Simulation summary

crystal & symmetry & system & method & result \\
\hline
cubic CrReO4 & P-43m, No. 215 & - & GGA-PBEsol & shear modulus (Hill average) 15.92 GPa; Young's modulus (Hill average) 45.25 GPa; elastic constant C11 110.5 GPa; elastic constant C12 89.13 GPa; elastic constant C44 20.80 GPa; Poisson's ratio (Hill average) 0.422 \\
ScInGa2O6 & P-3m1 & (10-10) surface, 8.6 Å film & SevenNet-l3i5 (machine-learned potential) & surface energy 0.91 J/m² \\